Computed values

compound  symmetry  system  method  remark  result
Ba<sub>2</sub>MnAs<sub>2</sub>O<sub>8</sub>  P-1  neutral vacant oxygen site (site 2 of 4), calculated in a cell of 26 atoms  DFT-HSE06  -  calculated widest band gap in the vicinity of the Fermi level 3.710 eV; calculated HOMO-LUMO gap 3.710 eV; net spin magnetization integrated over the cell 10 μ_B; maximum local spin moment 4.365 μ_B
AgMnTiS<sub>4</sub>  Imma  indium replacing titanium, 1/4 substitution  DFT-PBEsol  -  DOS near E<sub>F</sub> (about ±0.4 eV) 0.485 states/eV per atom; net spin magnetization integrated over the cell 0.062 μ_B; maximum local spin moment 2.845 μ_B
MgAl2O4 spinel  Fd-3m  Fe substituting for Al, 1 in 16  DFT-HSE06  -  calculated widest band gap in the vicinity of the Fermi level 2.758 eV; calculated HOMO-LUMO gap 2.758 eV; net spin magnetization integrated over the cell 1 μ_B; maximum local spin moment 1.055 μ_B
powellite (calcium molybdate)  -  lead replacing molybdenum, 1/8 substitution  SCAN+rVV10  doubtful: it includes the strain energy of another functional's geometry  ΔE<sub>sub</sub> 10.02 eV
LaIrIn<sub>2</sub>(010) slab  Cmcm  film thickness 10.2 Å  r²SCAN+SOC  -  surface formation energy 0.91 J/m²
LaAg2Zn2  -  (100) film, about 8 Å thick (on the ordered crystal's own axes)  HISS  -  calculated electronic band gap 0.00 eV
TiAgIn(001) slab  C2/m  film thickness 9.6 Å  BEEF-vdW  doubtful: it includes the strain energy of another functional's geometry  surface formation energy 1.01 J/m²
AuCu4  I4/mmm  (110) surface, 7.7 Å film  DFT (LDA)  -  WF 5.17 eV
PtPd<sub>2</sub>Te<sub>3</sub>Se<sub>3</sub>  R3  -  vdW-DF3-opt1  -  DOS near E<sub>F</sub> (about ±0.2 eV) 0.442 states/eV per atom
Ge<sub>2</sub>SiC  Pm  indium replacing silicon (next to 3 C), 1/6 substitution  DFT-r2SCAN  -  unit cell dimension a 6.381 Å; b lattice parameter 3.530 Å; c lattice constant 8.791 Å; doped-site bond distance d<sub>avg</sub>, averaged over the 3 nearest neighbours 2.254 Å; change in cell volume per atom 3.379 %
Ru<sub>2</sub>InSn  P4/mmm  neutral ruthenium on the indium site, calculated in a cell of 32 atoms  DFT-HSE06  -  DOS near E<sub>F</sub> (about ±0.4 eV) 0.342 states/eV per atom
SiTe  -  Al substituting for Si in a sheet, 1 in 18  DFT-PBEsol  doubtful  ΔE<sub>sub</sub> -0.32 eV
Ba<sub>3</sub>CoC<sub>4</sub>  P-1  -  DFT-PBEsol  -  V/N 19.9 A^3/atom
SrSe<sub>3</sub>  P-42<sub>1</sub>m  -  PET-OMat-S (machine-learned potential)  -  G<sub>VRH</sub> 18.88 GPa; Young's modulus (Voigt–Reuss–Hill average) 47.58 GPa; c<sub>11</sub> 55.99 GPa; c<sub>12</sub> 36.77 GPa; c<sub>13</sub> 15.36 GPa; c<sub>33</sub> 54.50 GPa
Ni<sub>3</sub>InSnSe<sub>2</sub>  R-3m  neutral tin on the indium site, calculated in a cell of 28 atoms  vdW-DF-cx  -  DOS near E<sub>F</sub> (about ±0.4 eV) 0.564 states/eV per atom
SrCuGaSi<sub>2</sub>  I-4m2  neutral copper on the silicon site, calculated in a cell of 25 atoms  r²SCAN+D4  -  DOS near E<sub>F</sub> (about ±0.4 eV) 0.225 states/eV per atom